{"formula": "clean Ru(0001)", "case": "reaction Ru(EtCp)2 → C14H17Ru* + H* (by C-H scission; Ru(EtCp)2 = bis(ethylcyclopentadienyl)ruthenium) at a full inhibitor layer of octylphosphonic acid (bound by OctPO3H2 → PC8H18O3* + ½ H2; 5.7 per nm²), 10 Pa gas pressure, 1.57 nm² cell", "xc": "transition-state theory on optB88-vdW//r2SCAN+rVV10", "remark": "not checked against measurements; a structure isn't fully relaxed; a surface atom is drawn up, over an unknown barrier; from a constrained structure, not a true saddle; with estimated vibrations", "log10 k_fwd (k_fwd in s⁻¹, adsorbed reactant) at 250 °C": -102.7}
{"formula": "SiO2 (amorphous, dried, strained exposed Si, 1.4 free OH/nm²)", "case": "reaction [C2H6N]* + Ru(tmm)(CO)3 → [C2H6N]Ru(tmm)(CO)2* + CO (Ru(tmm)(CO)3 = tricarbonyl(trimethylenemethane)ruthenium) at a full inhibitor layer of (dimethylamino)trimethylsilane (bound by SiMe3(NMe2) → SiC3H9* + C2H6N*; 0.7 per nm²), 10 Pa gas pressure, 1.45 nm² cell", "xc": "transition-state theory on HSE06-D3(BJ)//r2SCAN+rVV10", "remark": "not checked against measurements; an unconfirmed saddle; one patch of a glass that a learned potential made; the slab has a lower form; with estimated vibrations", "log10 k_fwd (k_fwd in s⁻¹, adsorbed reactant) at 250 °C": -9.0}
{"formula": "amorphous HfO2 with 6.7 OH per nm²", "case": "reaction O-[C6H15Si]* + HfCl4 → O-HfCl3* + [C6H15Si]Cl at a full inhibitor layer of butyl(dimethylamino)dimethylsilane (bound by SiMe2(nBu)(NMe2) + H* → SiC6H15* + C2H7N; 2.5 per nm²), 1.19 nm² cell, gas at 10 Pa", "xc": "transition-state theory on ωB97M-V//r2SCAN+rVV10", "remark": "not checked against measurements; one patch of a glass that a learned potential made; with estimated vibrations", "log10 k_fwd (k_fwd in s⁻¹, adsorbed reactant) at 250 °C": -6.7}
{"formula": "clean Cu(111)", "case": "reaction [C4H9S]* + Ru(dmpd)2 → dmpd* + [C4H9S]Ru(dmpd) (Ru(dmpd)2 = bis(2,4-dimethylpentadienyl)ruthenium) at a full inhibitor layer of butanethiol (bound by BuSH → C4H9S* + ½ H2; 6.1 per nm²), less one molecule per cell,, 10 Pa gas pressure, 1.48 nm² cell", "xc": "transition-state theory on rev-vdW-DF2//r2SCAN+rVV10", "remark": "not checked against measurements; an inhibitor lifts off the surface, over an unknown barrier; from a constrained structure, not a true saddle; with estimated vibrations", "log10 k_fwd (k_fwd in s⁻¹, adsorbed reactant) at 250 °C": -31.6}
{"formula": "bare TiN(100)", "case": "reaction Mn(EtCp)2 → Mn(EtCp)* + EtCp* (Mn(EtCp)2 = bis(ethylcyclopentadienyl)manganese), 1.16 nm² cell, gas at 10 Pa", "xc": "transition-state theory on optB88-vdW//r2SCAN+rVV10", "remark": "r2SCAN+rVV10 missed its lab check on sticking probabilities; a higher saddle may lie on the way; a lower path may exist; a structure isn't fully relaxed; crowded by its periodic images; the adsorbed molecule has a nearly broken bond", "log10 k_fwd (k_fwd in s⁻¹, adsorbed reactant) at 250 °C": 13.0}
{"formula": "clean W(110)", "case": "reaction [C4H9S]* + Mo(MeCp)(CO)2(NO) → MeCp* + [C4H9S]Mo(CO)2(NO) (Mo(MeCp)(CO)2(NO) = dicarbonyl(methylcyclopentadienyl)(nitrosyl)molybdenum) at a full inhibitor layer of butanethiol (bound by BuSH → C4H9S* + ½ H2; 6.1 per nm²), less one molecule per cell,, 10 Pa gas pressure, 1.48 nm² cell", "xc": "transition-state theory on optB88-vdW//r2SCAN+rVV10", "remark": "not checked against measurements; from a constrained structure, not a true saddle; the reference layer relaxed to a lower form; with estimated vibrations", "log10 k_fwd (k_fwd in s⁻¹, adsorbed reactant) at 250 °C": -23.0}
{"formula": "amorphous MoO3 with 4.1 OH per nm² (a model of molybdenum's native oxide), carrying the product of O-H* + MoO2(acac)2 → O-MoO2(acac)* + Hacac", "case": "reaction MoO2(acac)* + H2 → MoHO(OH)(acac)*, 10 Pa gas pressure, 1.46 nm² cell", "xc": "transition-state theory on rev-vdW-DF2//r2SCAN+rVV10", "remark": "not checked against measurements; a structure isn't fully relaxed; one patch of a glass that a learned potential made; the precursor's own reaction is doubtful; with estimated vibrations", "log10 k_fwd (k_fwd in s⁻¹, adsorbed reactant) at 250 °C": -5.2}
{"formula": "Si0.5Ge0.5(100) with OH on each dimer's Si and H on its Ge, on alternate sides of the row", "case": "reaction Ru(tmm)(CO)3 → Ru(tmm)(CO)2* + CO (Ru(tmm)(CO)3 = tricarbonyl(trimethylenemethane)ruthenium), 10 Pa gas pressure, 1.22 nm² cell", "xc": "transition-state theory on HSE06-D3(BJ)//r2SCAN+rVV10", "remark": "r2SCAN+rVV10 missed its lab check on sticking probabilities; one random arrangement of the alloy; with estimated vibrations", "log10 k_fwd (k_fwd in s⁻¹, adsorbed reactant) at 250 °C": -4.0}